Calculated properties

Within r²SCAN shifted to the HSE06 gap, TiIrO4 (Pc, #7) is found to have a calculated onset above band gap of 0.09 eV, an onset of direct absorption at 10 per μm of 1.19 eV, a direct absorption at 589 nm of 39 per μm and an efficiency of an ideal solar cell 0.5 μm thick by direct absorption of 29.8 %.

Within r²SCAN+U+rVV10 shifted to the HSE06 gap, AgMn5Br12 (C2/m, #12) is found to have a calculated onset above band gap of 0.06 eV, an onset of direct absorption at 10 per μm of 0.92 eV, a direct absorption at 589 nm of 4.4 per μm and an efficiency of an ideal solar cell 0.5 μm thick by direct absorption of 22.7 %.

Within r²SCAN+U shifted to the HSE06 gap, In2Nb6VCl18 (R-3, #148) is found to have a calculated onset above band gap of 0.09 eV, an onset of direct absorption at 10 per μm of 1.40 eV, a direct absorption at 589 nm of 2.0 per μm and an efficiency of an ideal solar cell 0.5 μm thick by direct absorption of 26.0 %.

Within r²SCAN+U shifted to the HSE06 gap, Bi2NiTcO6 (P2_1/c, #14) is found to have a calculated onset above band gap of 0.91 eV, an onset of direct absorption at 10 per μm of 3.52 eV, a direct absorption at 589 nm of 0.00 per μm and an efficiency of an ideal solar cell 0.5 μm thick by direct absorption of 2.7 %.

Within r²SCAN+U+rVV10 shifted to the HSE06 gap, RbTl2WCl8 (P2/m, #10) is found to have a calculated onset above band gap of 0.04 eV, an onset of direct absorption at 10 per μm of 1.52 eV, a direct absorption at 589 nm of 8.3 per μm and an efficiency of an ideal solar cell 0.5 μm thick by direct absorption of 32.1 %.

ScPaS4 (C2/m, #12) was studied in r²SCAN+rVV10 shifted to the HSE06 gap, where its calculated onset above band gap equals 0.29 eV, its onset of direct absorption at 10 per μm equals 3.11 eV, its direct absorption at 589 nm equals 0.00 per μm and its efficiency of an ideal solar cell 0.5 μm thick by direct absorption equals 8.1 %.

Within r²SCAN shifted to the HSE06 gap, Na2Cr2SnSe6 (C2/m, #12) is found to have a calculated onset above band gap of 0.35 eV, an onset of direct absorption at 10 per μm of 2.18 eV, a direct absorption at 589 nm of 2.1 per μm and an efficiency of an ideal solar cell 0.5 μm thick by direct absorption of 18.3 %.

Within r²SCAN+rVV10 shifted to the HSE06 gap, Rb6Sn5I6F10 (C2/m, #12) is found to have a calculated onset above band gap of 0.00 eV, an onset of direct absorption at 10 per μm of 2.16 eV, a direct absorption at 589 nm of 0.00 per μm and an efficiency of an ideal solar cell 0.5 μm thick by direct absorption of 19.3 %.

Within r²SCAN shifted to the HSE06 gap, Rb2La2IrO7 (R-3c, #167) is found to have a calculated onset above band gap of 0.07 eV, an onset of direct absorption at 10 per μm of 2.42 eV, a direct absorption at 589 nm of 0.00 per μm and an efficiency of an ideal solar cell 0.5 μm thick by direct absorption of 16.2 %.

CuMn2InSe4 (I-42m, #121) was studied in r²SCAN+rVV10 shifted to the HSE06 gap, where its calculated onset above band gap equals 0.02 eV, its onset of direct absorption at 10 per μm equals 2.65 eV, its direct absorption at 589 nm equals 3.4 per μm and its efficiency of an ideal solar cell 0.5 μm thick by direct absorption equals 23.0 %.

Within r²SCAN+rVV10 shifted to the HSE06 gap, ZnGa2Po4 (P-42m) is found to have a calculated onset above band gap of 0.11 eV, an onset of direct absorption at 10 per μm of 1.67 eV, a direct absorption at 589 nm of 29 per μm and an efficiency of an ideal solar cell 0.5 μm thick by direct absorption of 13.9 %.

Within r²SCAN+rVV10 shifted to the HSE06 gap, Rb2NbI6 (C2/m) is found to have a calculated onset above band gap of 0.97 eV, an onset of direct absorption at 10 per μm of 2.37 eV, a direct absorption at 589 nm of 0.23 per μm and an efficiency of an ideal solar cell 0.5 μm thick by direct absorption of 13.6 %.

CsAgTiCl6 (P312, #149) was studied in r²SCAN+rVV10 shifted to the HSE06 gap, where its calculated onset above band gap equals 0.00 eV, its onset of direct absorption at 10 per μm equals 2.61 eV, its direct absorption at 589 nm equals 0.00 per μm and its efficiency of an ideal solar cell 0.5 μm thick by direct absorption equals 8.5 %.

magnesium gallium sulfide (MgGa2S4) (R-3m, #166) was studied in r²SCAN+rVV10 shifted to the HSE06 gap, where its calculated onset above band gap equals 0.93 eV, its onset of direct absorption at 10 per μm equals 4.43 eV, its direct absorption at 589 nm equals 0.00 per μm and its efficiency of an ideal solar cell 0.5 μm thick by direct absorption equals 7.3 %.

FrCuCoS2 (I-4m2) was studied in r²SCAN shifted to the HSE06 gap, where its calculated onset above band gap equals 0.44 eV, its onset of direct absorption at 10 per μm equals 2.72 eV, its direct absorption at 589 nm equals 0.00 per μm and its efficiency of an ideal solar cell 0.5 μm thick by direct absorption equals 8.8 %.

Within r²SCAN+rVV10 shifted to the HSE06 gap, Li2BaGeTe3S (Cm) is found to have a calculated onset above band gap of 1.04 eV, an onset of direct absorption at 10 per μm of 2.95 eV, a direct absorption at 589 nm of 0.68 per μm and an efficiency of an ideal solar cell 0.5 μm thick by direct absorption of 11.7 %.

RbYbZrF7 (Cmcm) was studied in r²SCAN shifted to the HSE06 gap, where its calculated onset above band gap equals 0.05 eV, its onset of direct absorption at 10 per μm equals 1.95 eV, its direct absorption at 589 nm equals 54 per μm and its efficiency of an ideal solar cell 0.5 μm thick by direct absorption equals 19.9 %.

Within r²SCAN+rVV10 shifted to the HSE06 gap, ZnGa2TeSe3 (P1, #1) is found to have a calculated onset above band gap of 0.17 eV, an onset of direct absorption at 10 per μm of 3.08 eV, a direct absorption at 589 nm of 0.00 per μm and an efficiency of an ideal solar cell 0.5 μm thick by direct absorption of 15.0 %.

K3CeCr2O8 (Cm, #8) was studied in r²SCAN+U shifted to the HSE06 gap, where its calculated onset above band gap equals 0.20 eV, its onset of direct absorption at 10 per μm equals 1.75 eV, its direct absorption at 589 nm equals 24 per μm and its efficiency of an ideal solar cell 0.5 μm thick by direct absorption equals 23.1 %.

Within r²SCAN shifted to the HSE06 gap, RaScAtO6 (P312, #149) is found to have a calculated onset above band gap of 0.37 eV, an onset of direct absorption at 10 per μm of 3.64 eV, a direct absorption at 589 nm of 0.00 per μm and an efficiency of an ideal solar cell 0.5 μm thick by direct absorption of 5.9 %.

Within r²SCAN+U shifted to the HSE06 gap, Ba2VO4 (P21/c) is found to have a calculated onset above band gap of 0.03 eV, an onset of direct absorption at 10 per μm of 5.84 eV, a direct absorption at 589 nm of 0.00 per μm and an efficiency of an ideal solar cell 0.5 μm thick by direct absorption of 4.5 %.

KBiSn2Br8 (P2/m, #10) was studied in r²SCAN+rVV10 shifted to the HSE06 gap, where its calculated onset above band gap equals 0.32 eV, its onset of direct absorption at 10 per μm equals 2.92 eV, its direct absorption at 589 nm equals 0.00 per μm and its efficiency of an ideal solar cell 0.5 μm thick by direct absorption equals 9.4 %.

thallium(I) hexachloroosmate(IV) (Tl2OsCl6) (I4/mmm, #139) was studied in r²SCAN+rVV10 shifted to the HSE06 gap, where its calculated onset above band gap equals 0.18 eV, its onset of direct absorption at 10 per μm equals 2.63 eV, its direct absorption at 589 nm equals 1.8 per μm and its efficiency of an ideal solar cell 0.5 μm thick by direct absorption equals 14.4 %.

Within r²SCAN+rVV10 shifted to the HSE06 gap, K5PPo (P4/mmm, #123) is found to have a calculated onset above band gap of 0.14 eV, an onset of direct absorption at 10 per μm of 2.27 eV, a direct absorption at 589 nm of 8.2 per μm and an efficiency of an ideal solar cell 0.5 μm thick by direct absorption of 22.0 %.